Relaxed structures from a DFT study of Co on Hf's site in HfZrO4 (P-1)

They can include metastable forms and reference structures, such as a clean host or a free molecule. Learned potentials proposed many of the starting structures, and made any amorphous part.

A periodic cell (CoHf23O96Zr24, atomic moments summing to 1 μB), relaxed in r2SCAN:
144
Lattice="4.2063 -10.4216 -5.2528 -4.2767 -10.3946 5.2606 -6.9153 -0.0147 -10.4522" pbc="T T T"
Zr -3.566 -10.603 -14.149
O -2.68 -9.254 -12.765
O -4.384 -11.368 -12.28
O -4.292 -6.121 -12.263
Zr -0.982 -10.142 -12.003
Hf -3.162 -12.807 -11.561
Hf -3.129 -7.653 -11.567
O -4.862 -13.912 -11.251
O -4.89 -8.689 -11.249
O -6.609 -16.966 -10.55
O -6.724 -11.723 -10.567
O -1.606 -11.679 -10.592
O -6.703 -6.497 -10.571
O -6.697 -1.269 -10.567
O -7.085 -19.465 -10.255
O -2.023 -9.123 -10.292
Co -5.495 -18.371 -9.653
O -3.996 -17.371 -9.701
O -3.914 -12.166 -9.651
O -3.894 -6.958 -9.652
Hf -5.634 -13.25 -9.372
Hf -5.606 -8.036 -9.376
Hf -0.465 -8.028 -9.369
Hf -5.602 -2.827 -9.371
Zr -2.702 -5.445 -8.955
Zr -7.795 -15.925 -8.903
Zr -2.736 -15.828 -8.928
Zr -7.848 -10.65 -8.927
Zr -2.711 -10.646 -8.941
Zr -7.818 -5.432 -8.939
O -4.463 -14.763 -8.662
O -4.443 -9.549 -8.653
O 0.705 -9.534 -8.661
O -4.423 -4.326 -8.661
O -6.275 -17.112 -7.962
O -6.268 -11.789 -7.95
O -1.131 -11.784 -7.968
O -6.223 -6.564 -7.956
O -1.116 -6.567 -7.966
O -6.228 -1.382 -7.957
O -6.755 -14.297 -7.714
O -1.649 -14.277 -7.74
O -6.746 -9.063 -7.717
O -1.605 -9.065 -7.708
O -6.732 -3.86 -7.718
O 1.691 -11.316 -7.064
O -3.445 -16.503 -7.038
O -8.563 -11.282 -6.998
O -3.437 -11.297 -7.02
O -8.527 -6.09 -7.023
O -3.421 -6.081 -7.022
Zr -5.19 -15.436 -6.741
Zr -5.159 -10.197 -6.739
Zr -0.023 -10.197 -6.75
Zr -5.144 -4.971 -6.744
Hf -2.283 -18.01 -6.31
Hf -7.396 -12.813 -6.306
Hf -2.276 -12.816 -6.309
Hf -7.33 -7.583 -6.336
Hf -2.249 -7.597 -6.316
O -3.96 -3.443 -6.051
O -4.001 -19.077 -6.019
O -9.115 -13.875 -6.011
O -3.999 -13.896 -6.028
O -9.066 -8.656 -6.001
O -3.976 -8.669 -6.025
O 1.207 -8.707 -6.029
O -0.678 -6.49 -5.353
O -5.845 -16.893 -5.323
O -0.705 -16.897 -5.341
O -5.851 -11.675 -5.329
O -0.705 -11.694 -5.35
O -5.847 -6.475 -5.316
O -6.318 -14.332 -5.097
O -1.172 -14.336 -5.119
O -6.297 -9.109 -5.101
O -1.144 -9.129 -5.111
O -6.265 -3.919 -5.098
O -1.149 -3.924 -5.13
O 2.15 -6.944 -4.461
O -3.001 -1.708 -4.46
O -3.03 -17.34 -4.42
O -8.177 -12.12 -4.42
O -3.034 -12.148 -4.423
O 2.116 -12.135 -4.448
O -3.006 -6.938 -4.421
Hf 0.413 -13.216 -4.15
Hf -4.752 -13.223 -4.128
Hf -4.718 -8.018 -4.12
Hf 0.423 -8.027 -4.148
Hf -4.702 -2.804 -4.142
Zr -1.832 -15.834 -3.698
Zr -7.019 -10.586 -3.722
Zr -1.825 -10.638 -3.708
Zr -1.8 -5.421 -3.714
O -8.833 -9.372 -3.507
O -3.567 -14.73 -3.415
O 1.576 -14.739 -3.444
O -3.554 -9.527 -3.42
O 1.583 -9.528 -3.433
O -3.534 -4.313 -3.43
O -0.245 -16.98 -2.72
O -0.255 -11.769 -2.737
O -5.408 -11.737 -2.736
O -5.351 -6.554 -2.715
O -0.218 -6.567 -2.741
O -0.75 -19.479 -2.456
O -0.728 -14.261 -2.497
O -5.875 -14.237 -2.478
O -0.73 -9.059 -2.499
O -5.875 -9.042 -2.484
O -0.699 -3.855 -2.504
O -2.549 -16.494 -1.779
O -2.557 -11.296 -1.792
O -7.728 -11.233 -1.841
O -2.526 -6.08 -1.795
Zr -4.29 -15.382 -1.5
Zr 0.868 -15.397 -1.528
Zr -4.281 -10.185 -1.508
Zr 0.857 -10.197 -1.525
Zr -4.253 -4.979 -1.503
Zr 0.9 -4.989 -1.545
Hf -1.361 -18.004 -1.058
Hf -6.528 -12.75 -1.094
Hf -1.374 -12.808 -1.084
Hf -1.356 -7.596 -1.087
Hf -1.341 -2.384 -1.078
O -3.091 -13.877 -0.787
O -3.077 -8.673 -0.787
O -3.056 -3.465 -0.796
O -4.945 -11.681 -0.106
O -0.275 -14.386 0.113
O -0.282 -9.138 0.123
O -0.242 -3.918 0.108
O -5.394 -9.119 0.151
O -2.131 -12.144 0.818
O -2.107 -6.937 0.813
Hf -3.836 -13.241 1.112
Hf -3.818 -8.015 1.115
Zr -6.057 -10.625 1.551
O -2.651 -14.743 1.816
O -2.644 -9.507 1.849
O -4.47 -11.758 2.525
Zr -3.38 -10.183 3.764

A periodic cell (CoHf23O96Zr24, charge +2, atomic moments summing to 0.9 μB), relaxed in r2SCAN with forces of up to 0.27 eV/Å left:
144
Lattice="4.2063 -10.4216 -5.2528 -4.2767 -10.3946 5.2606 -6.9153 -0.0147 -10.4522" pbc="T T T"
Zr -3.648 -10.704 -14.156
O -2.463 -9.052 -13.018
O -4.185 -6.091 -12.319
O -4.323 -11.299 -12.237
Zr -0.914 -10.221 -11.961
Hf -3.156 -12.816 -11.533
Hf -3.146 -7.638 -11.535
O -4.844 -8.69 -11.265
O -4.864 -13.891 -11.247
O -6.713 -11.688 -10.557
O -1.575 -11.693 -10.569
O -6.672 -6.498 -10.569
O -6.679 -1.306 -10.562
O -2.054 -9.143 -10.361
O -3.891 -6.949 -9.672
O -3.891 -12.168 -9.63
Co -5.747 -19.028 -9.39
Hf -5.625 -13.222 -9.362
Hf -5.597 -8.031 -9.378
Hf -0.477 -8.024 -9.388
Hf -5.593 -2.826 -9.362
Zr -7.899 -15.817 -9.018
Zr -7.843 -10.65 -8.935
Zr -2.7 -10.639 -8.931
Zr -7.826 -5.427 -8.917
Zr -2.702 -5.431 -8.94
O -5.145 -17.5 -8.838
Zr -2.645 -15.683 -8.82
O -4.448 -14.782 -8.674
O -4.435 -9.542 -8.655
O 0.694 -9.53 -8.676
O -4.437 -4.335 -8.626
O -6.165 -16.918 -8.013
O -1.118 -11.781 -7.952
O -1.143 -6.564 -7.976
O -6.263 -11.767 -7.946
O -6.241 -6.586 -7.933
O -6.237 -1.381 -7.936
O -6.724 -14.27 -7.705
O -1.623 -14.261 -7.724
O -6.741 -9.071 -7.74
O -1.618 -9.057 -7.734
O -6.738 -3.871 -7.692
O -3.44 -16.489 -7.038
O -8.559 -11.285 -6.999
O -3.416 -11.272 -7.003
O 1.706 -11.303 -7.047
O -3.469 -6.105 -7.03
O -8.571 -6.138 -6.947
Zr -0.019 -10.183 -6.753
Zr -5.152 -15.339 -6.682
Zr -5.144 -10.205 -6.741
Zr -5.163 -4.978 -6.734
Hf -7.39 -7.687 -6.407
Hf -2.278 -18.01 -6.307
Hf -7.394 -12.809 -6.3
Hf -2.232 -12.767 -6.286
Hf -2.268 -7.597 -6.318
O -4 -19.09 -6.031
O -9.095 -13.897 -6.001
O -3.953 -13.859 -6.024
O 1.17 -8.693 -6.033
O -4.023 -8.639 -6.025
O -3.939 -3.474 -6.032
O -9.09 -8.656 -5.808
O -5.852 -16.882 -5.354
O -0.708 -16.895 -5.345
O -5.81 -11.694 -5.327
O -0.676 -11.679 -5.328
O -0.708 -6.489 -5.35
O -6.177 -6.521 -5.204
O -6.289 -14.32 -5.079
O -1.166 -14.331 -5.12
O -6.332 -9.142 -5.109
O -1.183 -9.124 -5.119
O -6.227 -3.902 -5.084
O -1.144 -3.921 -5.115
O -3.05 -17.338 -4.436
O -8.138 -12.158 -4.403
O 2.118 -12.18 -4.427
O -3.007 -12.135 -4.413
O -3.064 -6.901 -4.437
O 2.094 -6.948 -4.447
O -2.972 -1.713 -4.44
Hf 0.406 -8.031 -4.152
Hf -4.717 -13.221 -4.109
Hf 0.391 -13.238 -4.132
Hf -4.743 -8.023 -4.113
Hf -4.654 -2.785 -4.135
Zr -1.839 -15.835 -3.715
Zr -6.904 -10.668 -3.715
Zr -1.818 -10.617 -3.698
Zr -1.802 -5.428 -3.712
O -3.571 -14.733 -3.42
O 1.574 -14.75 -3.437
O -8.727 -9.626 -3.425
O -3.564 -9.509 -3.419
O 1.578 -9.546 -3.433
O -3.523 -4.309 -3.403
O -0.267 -16.963 -2.761
O -5.357 -11.761 -2.714
O -0.235 -11.763 -2.72
O -0.207 -6.559 -2.733
O -5.33 -6.542 -2.698
O -0.741 -19.458 -2.487
O -0.747 -14.255 -2.497
O -5.876 -14.249 -2.47
O -0.727 -9.05 -2.496
O -5.877 -9.044 -2.489
O -0.683 -3.848 -2.491
O -2.598 -16.509 -1.818
O -7.674 -11.273 -1.795
O -2.547 -11.269 -1.79
O -2.51 -6.086 -1.79
Zr -4.298 -15.384 -1.499
Zr 0.832 -15.383 -1.512
Zr -4.263 -10.168 -1.491
Zr 0.845 -10.19 -1.518
Zr -4.208 -4.988 -1.477
Zr 0.91 -4.994 -1.534
Hf -1.401 -17.96 -1.092
Hf -6.499 -12.785 -1.065
Hf -1.378 -12.787 -1.084
Hf -1.339 -7.591 -1.075
Hf -1.33 -2.395 -1.085
O -3.093 -13.872 -0.79
O -3.056 -8.673 -0.767
O -3.045 -3.464 -0.779
O 0.004 -16.752 -0.197
O -4.933 -11.668 -0.091
O -0.297 -19.593 0.115
O -0.286 -14.251 0.129
O -5.39 -9.106 0.142
O -0.253 -9.122 0.116
O -0.23 -3.937 0.122
O -2.147 -12.108 0.811
O -2.09 -6.923 0.82
Hf -3.855 -13.205 1.101
Hf -3.819 -7.994 1.116
Zr -6.056 -10.598 1.557
O -2.68 -14.721 1.8
O -2.597 -9.446 1.897
O -4.459 -11.735 2.529
Zr -3.382 -10.196 3.721

A periodic cell (CoHf11O48Zr12, charge +3), relaxed in r2SCAN with forces of up to 0.57 eV/Å left:
72
Lattice="-6.0065 5.1987 -5.2178 -6.0416 -5.2094 -5.2139 -3.3502 0.0228 10.493" pbc="T T T"
O -8.539 -0.839 -7.025
Zr -10.236 0.2 -6.709
Hf -7.28 -2.353 -6.263
Hf -7.358 2.787 -6.333
O -9.083 1.731 -6.037
O -10.908 -1.246 -5.305
O -6.127 -3.904 -5.067
O -11.401 1.297 -5.068
O -6.268 1.264 -5.119
O -8.102 -1.679 -4.436
O -8.122 3.49 -4.433
Hf -9.815 -2.764 -4.071
Hf -9.827 2.411 -4.138
Zr -12.048 -0.202 -3.655
Zr -6.97 -0.171 -3.722
O -8.64 0.882 -3.439
O -5.39 -2.475 -2.921
O -10.438 -1.326 -2.665
O -5.34 3.873 -2.725
O -5.783 1.308 -2.461
O -10.908 1.371 -2.469
O -5.959 -3.739 -2.391
O -2.547 -0.902 -1.82
O -7.487 -0.836 -1.8
O -7.589 4.391 -1.772
O -12.755 -0.84 -1.72
Zr -14.528 0.169 -1.472
Zr -9.349 0.232 -1.475
Zr -4.136 0.34 -1.423
Hf -6.449 2.835 -1.056
Hf -6.584 -2.367 -0.844
O -8.17 1.762 -0.787
O -2.961 1.764 -0.752
O -8.257 -3.439 -0.693
O -4.934 -1.224 -0.156
O -10.015 -1.247 -0.039
O -10.504 1.297 0.131
O -5.321 1.355 0.168
O -7.206 3.495 0.834
O -12.355 -1.725 0.887
O -7.255 -1.712 0.947
Hf -8.927 2.407 1.122
Hf -9.011 -2.822 1.206
Zr -11.157 -0.186 1.537
Zr -0.927 -0.229 1.49
Zr -6.009 -0.143 1.561
O -13.064 0.913 1.682
O -7.749 0.909 1.846
O -2.6 0.932 1.833
O -7.778 -4.309 1.864
O -4.425 -1.323 2.494
O -9.573 3.868 2.534
O -9.591 -1.333 2.592
O -10.079 1.368 2.747
O -10.116 -3.853 2.814
O -4.915 1.387 2.778
O -6.697 -0.81 3.5
Zr -3.35 0.244 3.746
Zr -8.452 0.239 3.765
Hf -5.514 -2.354 4.12
Hf -5.55 2.831 4.202
O -7.284 -3.406 4.37
O -7.289 1.785 4.466
O -4.047 -1.26 5.15
O -9.156 3.921 5.147
O -9.002 -1.3 5.235
O -4.514 1.297 5.409
Co -7.889 -2.91 5.995
O -6.403 -1.827 6.042
Hf -8.039 2.419 6.356
Zr -5.187 -0.222 6.777
O -6.91 0.848 7.072

A periodic cell (CoHf11O48Zr12, charge +3), relaxed in r2SCAN with forces of up to 0.44 eV/Å left:
72
Lattice="-6.0065 5.1987 -5.2178 -6.0416 -5.2094 -5.2139 -3.3502 0.0228 10.493" pbc="T T T"
O -10.52 1.254 -8.516
O -8.52 -0.851 -7.137
Zr -10.211 0.091 -6.55
Hf -7.369 -2.421 -6.325
Hf -7.349 2.787 -6.314
O -9.031 1.667 -6.013
O -10.932 -1.325 -5.27
O -6.28 -3.776 -5.064
O -11.363 1.258 -5.051
O -6.223 1.282 -5.124
O -8.162 -1.647 -4.513
O -8.115 3.499 -4.457
Hf -9.813 -2.826 -4.102
Hf -9.808 2.391 -4.117
Zr -6.907 -0.227 -3.72
Zr -12.055 -0.224 -3.638
O -8.626 0.908 -3.388
O -5.395 -1.497 -2.882
O -10.457 -1.353 -2.688
O -5.283 3.831 -2.691
O -5.806 1.324 -2.494
O -5.716 -3.994 -2.42
O -10.94 1.364 -2.445
O -2.536 -0.928 -1.857
O -7.61 -0.881 -1.799
O -7.627 4.284 -1.836
O -12.771 -0.866 -1.738
Zr -9.343 0.232 -1.505
Zr -4.228 0.219 -1.532
Zr -14.501 0.233 -1.416
Hf -6.44 -2.349 -1.072
Hf -6.461 2.788 -1.073
O -8.08 -3.538 -0.755
O -8.18 1.734 -0.753
O -3.025 1.706 -0.807
O -9.963 -1.287 -0.08
O -4.883 -1.279 -0.149
O -5.34 1.283 0.133
O -10.532 1.277 0.169
O -7.198 -1.699 0.79
O -12.358 -1.619 0.831
O -7.245 3.529 0.797
Hf -8.87 -2.842 1.107
Hf -8.926 2.423 1.124
Zr -10.972 -0.293 1.522
Zr -5.995 -0.2 1.526
Zr -0.878 -0.236 1.494
O -7.725 0.923 1.844
O -2.546 0.939 1.846
O -7.708 -4.247 1.943
O -9.532 -1.379 2.515
O -4.43 -1.338 2.504
O -9.546 3.865 2.549
O -10.073 1.347 2.744
O -10.083 -3.876 2.783
O -4.895 1.357 2.756
O -6.754 -0.892 3.463
Zr -3.329 0.219 3.72
Zr -8.419 0.299 3.734
Hf -5.567 -2.398 4.146
Hf -5.525 2.839 4.163
O -7.234 1.77 4.476
O -7.314 -3.44 4.61
O -9.092 -1.254 5.097
O -4.105 -1.287 5.162
O -9.138 3.968 5.167
O -4.413 1.304 5.365
Co -8.106 -2.504 6.03
O -6.51 -1.694 6.068
Hf -8.017 2.433 6.361
Zr -5.112 -0.167 6.8
O -6.827 0.934 7.058

A periodic cell (CoHf23O96Zr24, charge -3, atomic moments summing to 2 μB), relaxed in r2SCAN with forces of up to 0.10 eV/Å left:
144
Lattice="4.2063 -10.4216 -5.2528 -4.2767 -10.3946 5.2606 -6.9153 -0.0147 -10.4522" pbc="T T T"
Zr -3.522 -10.575 -14.177
O -2.622 -9.183 -12.82
O -4.348 -11.33 -12.262
O -4.381 -6.161 -12.264
Zr -0.915 -10.158 -12.036
Hf -3.151 -12.798 -11.556
Hf -3.107 -7.62 -11.568
O -4.878 -13.866 -11.256
O -4.873 -8.684 -11.246
O -6.798 -16.822 -10.602
O -6.717 -11.681 -10.555
O -1.579 -11.698 -10.582
O -6.708 -6.494 -10.556
O -6.644 -1.313 -10.547
O -2.014 -9.127 -10.306
Co -5.507 -18.669 -9.732
O -3.895 -12.152 -9.644
O -3.885 -6.953 -9.647
Hf -5.604 -8.033 -9.361
Hf -0.458 -8.034 -9.368
Hf -5.586 -2.825 -9.36
Hf -5.622 -13.232 -9.35
Zr -2.761 -15.9 -8.966
Zr -7.801 -15.909 -8.905
Zr -7.852 -10.63 -8.919
Zr -2.689 -10.638 -8.945
Zr -2.684 -5.45 -8.936
Zr -7.825 -5.429 -8.916
O -4.469 -14.754 -8.659
O 0.703 -9.561 -8.677
O -4.411 -9.534 -8.655
O -4.419 -4.357 -8.658
O -1.113 -11.769 -7.968
O -6.239 -11.764 -7.946
O -6.241 -6.569 -7.947
O -1.093 -6.577 -7.945
O -6.209 -1.383 -7.94
O -6.342 -16.897 -7.803
O -6.767 -14.237 -7.706
O -1.612 -14.246 -7.723
O -6.71 -9.067 -7.735
O -1.595 -9.061 -7.709
O -6.721 -3.851 -7.717
O -3.43 -16.479 -7.002
O -8.545 -11.28 -6.988
O -3.416 -11.285 -7.017
O 1.714 -11.287 -7.037
O -3.396 -6.09 -7.012
O -8.501 -5.988 -6.977
Zr -5.204 -15.437 -6.746
Zr -5.163 -10.191 -6.74
Zr -0.012 -10.188 -6.746
Zr -5.144 -4.992 -6.731
O -9.12 -8.588 -6.41
Hf -2.276 -18.002 -6.321
Hf -7.389 -12.797 -6.294
Hf -2.267 -12.809 -6.312
Hf -7.42 -7.583 -6.284
Hf -2.236 -7.603 -6.301
O 1.139 -8.648 -6.063
O -3.982 -19.069 -6.009
O -9.109 -13.884 -6.007
O -3.983 -13.867 -6.026
O -3.949 -8.682 -6.022
O -3.937 -3.478 -6.025
O -5.814 -16.904 -5.27
O -0.703 -16.895 -5.347
O -5.815 -11.698 -5.334
O -0.69 -11.689 -5.343
O -5.719 -6.477 -5.337
O -0.677 -6.484 -5.338
O -6.3 -14.354 -5.093
O -1.16 -14.334 -5.106
O -6.285 -9.137 -5.117
O -1.156 -9.139 -5.1
O -6.271 -3.93 -5.103
O -1.122 -3.938 -5.108
O -3.01 -17.355 -4.405
O -8.117 -12.2 -4.38
O -3.007 -12.155 -4.401
O 2.136 -12.136 -4.434
O -8.033 -6.977 -4.414
O -2.983 -6.962 -4.395
O 2.118 -6.95 -4.438
O -2.968 -1.758 -4.403
Hf -4.738 -13.225 -4.132
Hf 0.43 -13.211 -4.147
Hf -4.73 -8.019 -4.135
Hf 0.428 -8.027 -4.146
Hf -4.708 -2.818 -4.132
Zr -1.82 -15.841 -3.694
Zr -6.993 -10.614 -3.671
Zr -1.815 -10.635 -3.696
Zr -1.799 -5.429 -3.697
O 1.562 -14.744 -3.459
O -3.561 -14.735 -3.42
O -8.682 -9.622 -3.392
O -3.549 -9.545 -3.427
O 1.575 -9.54 -3.443
O -3.53 -4.334 -3.426
O -0.237 -16.968 -2.743
O -5.345 -11.773 -2.698
O -0.237 -11.771 -2.727
O -5.336 -6.559 -2.707
O -0.233 -6.573 -2.729
O -0.768 -19.448 -2.54
O -5.865 -14.259 -2.468
O -0.734 -14.253 -2.483
O -0.726 -9.055 -2.487
O -5.844 -9.045 -2.483
O -0.704 -3.853 -2.491
O -2.557 -16.483 -1.791
O -2.528 -11.272 -1.763
O -2.515 -6.057 -1.765
O -7.647 -11.286 -1.733
Zr -4.27 -15.392 -1.496
Zr 0.843 -15.389 -1.493
Zr -4.273 -10.185 -1.504
Zr 0.884 -10.184 -1.524
Zr -4.259 -4.967 -1.502
Zr 0.893 -4.991 -1.529
Hf -1.341 -18.003 -1.052
Hf -6.492 -12.79 -1.052
Hf -1.356 -12.8 -1.063
Hf -1.353 -7.593 -1.076
Hf -1.317 -2.37 -1.061
O -3.087 -13.863 -0.79
O -3.092 -8.633 -0.825
O -3.052 -3.444 -0.8
O -4.921 -11.684 -0.08
O -0.443 -19.578 0.03
O -0.273 -14.3 0.142
O -5.4 -9.129 0.12
O -0.277 -9.119 0.122
O -0.243 -3.925 0.124
O -2.096 -12.181 0.842
O -2.093 -6.964 0.849
Hf -3.822 -13.235 1.129
Hf -3.823 -8.029 1.109
Zr -6.042 -10.626 1.552
O -2.723 -9.632 1.691
O -2.664 -14.746 1.821
O -4.475 -11.77 2.538
Zr -3.386 -10.145 3.75

A periodic cell (CoHf23O96Zr24, charge -3, atomic moments summing to 2 μB), relaxed in r2SCAN with forces of up to 0.17 eV/Å left:
144
Lattice="4.2063 -10.4216 -5.2528 -4.2767 -10.3946 5.2606 -6.9153 -0.0147 -10.4522" pbc="T T T"
Zr -3.521 -10.574 -14.177
O -2.61 -9.169 -12.83
O -4.346 -11.327 -12.261
O -4.39 -6.167 -12.268
Zr -0.911 -10.163 -12.028
Hf -3.152 -12.799 -11.555
Hf -3.109 -7.616 -11.565
O -4.878 -13.866 -11.253
O -4.871 -8.688 -11.242
O -6.808 -16.822 -10.604
O -6.717 -11.68 -10.555
O -1.579 -11.7 -10.579
O -6.709 -6.494 -10.557
O -6.645 -1.315 -10.548
O -2.014 -9.127 -10.305
Co -5.567 -18.755 -9.708
O -3.896 -12.148 -9.643
O -3.886 -6.948 -9.645
Hf -5.606 -8.03 -9.361
Hf -0.457 -8.032 -9.365
Hf -5.586 -2.824 -9.359
Hf -5.623 -13.229 -9.348
Zr -2.766 -15.901 -8.966
Zr -7.807 -15.904 -8.908
Zr -7.851 -10.628 -8.918
Zr -2.689 -10.637 -8.942
Zr -7.825 -5.427 -8.918
Zr -2.684 -5.449 -8.933
O -4.47 -14.749 -8.656
O 0.702 -9.561 -8.677
O -4.41 -9.529 -8.652
O -4.417 -4.354 -8.656
O -1.113 -11.768 -7.967
O -6.239 -11.758 -7.945
O -6.239 -6.563 -7.949
O -1.093 -6.575 -7.943
O -6.206 -1.381 -7.938
O -6.348 -16.886 -7.801
O -6.767 -14.231 -7.707
O -1.609 -14.243 -7.719
O -6.71 -9.066 -7.734
O -1.596 -9.058 -7.708
O -6.722 -3.85 -7.715
O -3.431 -16.476 -7
O -8.549 -11.287 -6.992
O -3.415 -11.283 -7.015
O 1.713 -11.284 -7.035
O -3.396 -6.088 -7.009
O -8.508 -5.996 -6.984
Zr -5.206 -15.435 -6.744
Zr -5.162 -10.188 -6.739
Zr -0.013 -10.187 -6.746
Zr -5.144 -4.99 -6.731
O -9.108 -8.599 -6.371
Hf -2.277 -18.001 -6.32
Hf -7.39 -12.797 -6.294
Hf -2.265 -12.805 -6.31
Hf -7.417 -7.58 -6.281
Hf -2.235 -7.6 -6.299
O 1.129 -8.643 -6.065
O -3.982 -19.067 -6.005
O -9.107 -13.887 -6.004
O -3.98 -13.862 -6.025
O -3.947 -8.68 -6.021
O -3.937 -3.477 -6.021
O -5.814 -16.904 -5.267
O -0.704 -16.892 -5.348
O -5.814 -11.699 -5.334
O -0.688 -11.686 -5.341
O -5.717 -6.476 -5.336
O -0.679 -6.479 -5.338
O -6.299 -14.355 -5.091
O -1.16 -14.333 -5.106
O -6.28 -9.138 -5.115
O -1.159 -9.138 -5.099
O -6.271 -3.93 -5.101
O -1.122 -3.936 -5.106
O -3.01 -17.354 -4.404
O -8.116 -12.2 -4.379
O -3.006 -12.153 -4.4
O 2.135 -12.136 -4.434
O -8.036 -6.979 -4.416
O -2.982 -6.961 -4.393
O 2.109 -6.942 -4.444
O -2.967 -1.76 -4.398
Hf -4.737 -13.223 -4.133
Hf 0.43 -13.211 -4.146
Hf -4.728 -8.017 -4.134
Hf 0.426 -8.025 -4.145
Hf -4.708 -2.817 -4.129
Zr -1.822 -15.836 -3.696
Zr -6.984 -10.617 -3.667
Zr -1.814 -10.633 -3.695
Zr -1.799 -5.427 -3.697
O 1.562 -14.741 -3.458
O -3.562 -14.732 -3.42
O -8.67 -9.627 -3.382
O -3.548 -9.543 -3.426
O 1.575 -9.535 -3.44
O -3.53 -4.335 -3.425
O -0.24 -16.964 -2.746
O -5.34 -11.774 -2.695
O -0.235 -11.77 -2.727
O -5.339 -6.559 -2.707
O -0.236 -6.571 -2.728
O -0.766 -19.445 -2.543
O -5.866 -14.256 -2.467
O -0.736 -14.252 -2.481
O -0.728 -9.054 -2.486
O -5.841 -9.042 -2.481
O -0.706 -3.852 -2.491
O -2.563 -16.478 -1.794
O -2.529 -11.271 -1.764
O -2.517 -6.057 -1.766
O -7.64 -11.285 -1.725
Zr -4.273 -15.388 -1.495
Zr 0.841 -15.387 -1.493
Zr -4.272 -10.184 -1.503
Zr 0.883 -10.181 -1.523
Zr -4.258 -4.965 -1.501
Zr 0.89 -4.987 -1.527
Hf -1.351 -17.997 -1.058
Hf -1.356 -12.797 -1.063
Hf -1.353 -7.591 -1.075
Hf -1.318 -2.369 -1.062
Hf -6.492 -12.79 -1.048
O -3.088 -13.861 -0.789
O -3.09 -8.634 -0.823
O -3.052 -3.442 -0.8
O -4.922 -11.682 -0.078
O -0.47 -19.578 0.021
O -0.273 -14.296 0.142
O -5.4 -9.128 0.12
O -0.277 -9.116 0.123
O -0.244 -3.922 0.125
O -2.102 -12.173 0.838
O -2.097 -6.957 0.844
Hf -3.823 -13.232 1.13
Hf -3.825 -8.026 1.107
Zr -6.043 -10.624 1.554
O -2.713 -9.615 1.705
O -2.667 -14.738 1.824
O -4.477 -11.769 2.539
Zr -3.386 -10.142 3.755

A periodic cell (CoHf11O48Zr12, charge -3, atomic moments summing to 2 μB), relaxed in r2SCAN with forces of up to 0.17 eV/Å left:
72
Lattice="-6.0065 5.1987 -5.2178 -6.0416 -5.2094 -5.2139 -3.3502 0.0228 10.493" pbc="T T T"
O -8.495 -0.9 -7.024
Zr -10.204 0.283 -6.807
Hf -7.285 -2.407 -6.29
Hf -7.289 2.836 -6.285
O -8.957 1.717 -5.969
O -6.453 -4.041 -5.279
O -10.915 -1.247 -5.333
O -11.327 1.317 -5.085
O -6.213 1.326 -5.087
O -8.102 -1.759 -4.388
O -8.039 3.482 -4.397
Hf -9.814 -2.81 -4.152
Hf -9.752 2.394 -4.107
Zr -6.86 -0.259 -3.716
Zr -12.022 -0.204 -3.696
Co -4.378 -2.738 -3.462
O -8.588 0.876 -3.406
O -10.432 -1.357 -2.725
O -5.279 3.849 -2.735
O -5.35 -1.27 -2.629
O -10.899 1.351 -2.481
O -5.796 1.383 -2.492
O -5.98 -3.933 -2.43
O -12.738 -0.878 -1.787
O -7.641 -0.891 -1.777
O -2.444 -0.838 -1.775
O -7.616 4.316 -1.787
Zr -9.334 0.232 -1.505
Zr -4.21 0.225 -1.517
Zr -14.49 0.286 -1.468
Hf -6.419 -2.395 -1.092
Hf -6.421 2.85 -1.094
O -8.189 -3.439 -0.82
O -8.137 1.749 -0.799
O -3.071 1.805 -0.848
O -10.004 -1.284 -0.113
O -4.84 -1.269 -0.078
O -10.447 1.274 0.141
O -5.358 1.273 0.114
O -12.296 -1.773 0.838
O -7.18 -1.753 0.828
O -7.155 3.444 0.829
Hf -8.927 -2.817 1.081
Hf -8.901 2.403 1.101
Zr -6 -0.223 1.536
Zr -0.811 -0.132 1.475
Zr -11.144 -0.224 1.565
O -7.78 -4.376 1.722
O -12.834 0.799 1.815
O -7.737 0.872 1.79
O -2.646 0.859 1.761
O -4.424 -1.352 2.518
O -9.512 -1.339 2.499
O -9.519 3.853 2.53
O -10.045 -3.794 2.686
O -4.926 1.371 2.72
O -10.029 1.379 2.774
O -6.71 -0.822 3.468
Zr -3.317 0.22 3.699
Zr -8.469 0.237 3.751
Hf -5.542 2.831 4.138
O -7.261 -3.472 4.236
Hf -5.634 -2.395 4.217
O -7.26 1.763 4.433
O -3.911 -1.26 5.126
O -9.242 -1.133 5.084
O -9.031 3.937 5.154
O -4.46 1.279 5.314
O -6.198 -1.749 6.082
Hf -8.005 2.418 6.356
Zr -5.106 -0.231 6.745
O -6.856 0.869 7.036
